First-principles data

β-Ga₂O₃ (C2/m), C_O-Ca_Ga associate, charge 0, spin 1/2, on the O site with 3 Ga at a mean 1.91 Å and the Ga site with 6 O at a mean 2.00 Å, about C1 symmetry, nucleus: O with 3 Ga at 1.83 to 1.99 Å, 2.71 Å from the atom with the most spin | r²SCAN on HSE06 geometries (remark: in a test radical the isotropic part was over 25% off the all-electron value) | a_iso(¹⁷O): -24.2 MHz | electron–nuclear dipolar coupling constant T for ¹⁷O (A∥ = A_iso + 2T): -5.04 MHz
polar orthorhombic (Pca21) ZrO2 with Ce on 12.5% of the cation sites, (111) film at 0% biaxial strain, one quasi-random Zr28Ce4O64 cell, uniform polarization reversal through the tetragonal structure | DFT (r2SCAN) (remark: the same calculation in r2SCAN+rVV10 missed its lab check; real films switch at far lower fields) | intrinsic coercive field for forward switching, from the steepest slope of the energy path: 7.2 MV/cm | intrinsic E_c from the steepest slope of the path (backward): 6.5 MV/cm
InP (F4̄3m), ordered alloy with Sb substituting for 1 of 8 P atoms, electrically neutral F4̄3m cell of In₈P₇Sb, shear loading along [112̄] on (111), fully relaxed apart from the imposed shear | RPBE (remark: not checked against measurements; earlier instabilities weren't tested) | theoretical strength in shear τ_th (first local maximum of the Cauchy stress): 3.69 GPa | engineering shear strain γ at the ideal shear strength: 31.5 % | Δτ_ideal/τ_ideal(pure host): -16.3 %
amorphous indium zinc oxide (1:2 In:Zn) with one O replaced by F, at an O site originally bonded to Zn at 1.95 Å, In at 2.15 Å, In at 2.23 Å, Zn at 2.46 Å, In at 2.48 Å, Fermi level at the conduction band minimum, against ½F2 and ½O2 | DFT (r2SCAN) (remark: a learned potential made the glass; not checked against measurements; one site in one model) | defect formation energy E^f[X^q] for q = +1: -2.02 eV
fivefold site on the (100) surface of ScF₃, reaction Sc(CH3COO)* + 2 F* → Sc vacancy + ScF2(CH3COO)(g) at a top Sc atom (originally bonded to 5 F), lateral cell area of 1.62 nm² | HSE06-D3(BJ)//r²SCAN+rVV10 (remark: not checked against measurements; includes a rearrangement of the surface; the vacancy's form may be peculiar to r2SCAN+rVV10) | desorption energy of the etching product: 6.18 eV
amorphous indium-gallium oxide (1:2 In:Ga), O atom (bonded to 2 Ga; to 3 Ga without the defect; 2.77 Å from the defect) at an O vacancy with one H 3.4 Å away (charge +1; as H on metal; the missing O was bonded to 1 In and 3 Ga; the metals nearest to the vacant site are Ga at 1.8 Å, Ga at 2.0 Å, Ga at 2.2 Å, In at 2.7 Å and Ga at 3.3 Å) | DFT (r2SCAN) (remark: such values missed their lab check; a learned potential made the glass) | ¹⁷O NMR quadrupolar coupling parameter C_Q: 4.40 MHz | quadrupolar asymmetry parameter η_Q: 0.62
monoclinic HfO₂, C_O-Vac_O associate, at O sites with 4 Hf neighbors (average 2.20 Å) and 3 Hf neighbors (average 2.08 Å), spin moment 0 μB in the +2 charge state and 1 μB in the +1 charge state, with the +1 charge state in a metastable structure | DD-r²SCAN (remark: it has rearranged away from the named sites; one charge is never the lowest (negative U)) | mass-weighted structural difference ΔQ = (Σ m_i ΔR_i²)^½ between charge states +2 and +1: 5.16 amu^½ Å | ΔR_max between charge states +2 and +1: 0.69 Å
reaction H2* → 2 H* on Al-terminated γ-TiAl(110) precovered with 13.9 N per nm², simulation cell of 1.37 nm² in the surface plane | RPBE//rev-vdW-DF2 (remark: the layer has a lower arrangement that the search missed; the surface itself rearranges; counts from the reactant's rearranged layer; the top may be too high, as its layer is in a higher form than the reactant's; may include a further rebuilding of the surface; a lower path may have been missed) | energy of the activated complex relative to the reactant in the gas phase: 0.11 eV
α-cristobalite SiO2(101) with 2.4 OSiMe3 and 2.4 OH per nm², C atom (in a molecule with no bond to the surface; bonded to 2 H, C and Si) of intact adsorbed (3-aminopropyl)triethoxysilane, coverage 0.61 per nm² | PBEsol ΔSCF on r²SCAN+rVV10 geometries (remark: not checked against measurements; one of several forms of this termination) | core-level C 1s binding-energy shift (relative to C bonded to 2 H, C and Si in gaseous APTES): -0.50 eV
the aqueous cleavage of the Ta-O bond of TaO(OH)2-OTaO(OH)2 (a cluster model of Ta2O5) by OH⁻, 2 further explicit waters, etchant at 1 mol/L, hydrolysis | PBE0-D3(BJ)/SMD//B3LYP-D4 (remark: this method missed its lab check; rough, as its top isn't a saddle; the metal has fewer neighbors than in many solids, so may react far more easily than its film; the metal may hold too few waters; ωB97M-V's barriers on metals are below measured ones; forms with a further bridge, which can be much lower, were left out) | Gibbs free energy barrier at 25 °C (largest rise from the reactants or any preceding minimum): 42.8 kJ/mol | lg(k/s⁻¹) per bond from Eyring theory at 25 °C and c(etchant) = 1 mol/L: 5.3
bare tetragonal SrTiO3(001), TiO2-ended, recoil ejection of Sr from the surface, single trajectory, Sr bonded to 12 O atoms of the slab and 1.85 Å lower than the highest atom, given 21.69 eV of kinetic energy along the outward normal, 1.21 nm² supercell, T = 0 K | r²SCAN molecular dynamics | instantaneous E_k of Sr in the surface-normal direction at 7.85 fs: 20.73 eV | instantaneous E_k of Sr in the surface-normal direction at 16.09 fs: 17.45 eV | instantaneous E_k of Sr in the surface-normal direction at 23.66 fs: 14.28 eV | instantaneous E_k of Sr in the surface-normal direction at 33.55 fs: 13.07 eV | instantaneous E_k of Sr in the surface-normal direction at 41.9 fs: 13.48 eV | instantaneous E_k of Sr in the surface-normal direction at 51.72 fs: 13.97 eV
amorphous gallium-zinc oxide (2:1 Ga:Zn), Ga atom (bonded to 4 O at 1.81 to 1.94 Å), undefected host, quenched structure no. 3 | r²SCAN with semicore states (remark: such values missed their lab check; a learned potential made the glass) | quadrupole interaction constant C_Q of the ⁷¹Ga nucleus: 17.2 MHz